DFT results

optB88-vdW run on tetragonal Li2BiAsO6 (No. 83), under 6 GPa pressure finished: theoretical band gap = 0.0 eV